First-principles data

| Formula | Symmetry | Method | Remark | Energy of mixing ΔE_mix (reference states: Nb5W and Ta5W, both in space group Cmmm) [meV atom⁻¹] |
|---|---|---|---|---|
| Ta-Nb-W compound Ta4NbW | Amm2 | WC | doubtful: it includes the strain energy of another functional's geometry | -3.273 |